amorphous In-Ga oxide (In:Ga = 1:1), O atom (of those within 4 Å) whose 1s level changes most at an O vacancy holding one H (charge +1); r2SCAN ΔSCF (remark: not checked against measurements; a learned potential made the glass; some sites aren't minima in HSE06; some sites include a lasting rearrangement of the glass); O 1s binding energy shift scatter (1σ, 24 sites): 0.45 eV
amorphous In-Zn oxide (In:Zn = 1:2), hydroxyl's O at an O vacancy holding two H (charge +2); HSE06 ΔSCF on r2SCAN geometries (remark: a learned potential made the glass); O 1s binding energy shift scatter (1σ, 7 sites): 0.40 eV
amorphous ternary oxide containing indium and zinc in a mole ratio of 1 to 3, O atom (of those within 4 Å) whose 1s level changes most at an O vacancy holding one H (charge -1; with two electrons trapped on metals); r2SCAN ΔSCF (remark: not checked against measurements; a learned potential made the glass; most sites may ionize in a larger cell; some sites aren't minima in HSE06; some sites include a lasting rearrangement of the glass; most sites are probably less stable than at charge +1); O 1s binding energy shift scatter (1σ, 27 sites): 0.56 eV
amorphous In-Ga-Zn oxide (In:Ga:Zn = 1:2:1), O atom (of those within 4 Å) whose 1s level changes most at an O vacancy holding one H (charge +1); r2SCAN ΔSCF (remark: not checked against measurements; a learned potential made the glass; some sites include a lasting rearrangement of the glass); O 1s binding energy shift scatter (1σ, 24 sites): 0.46 eV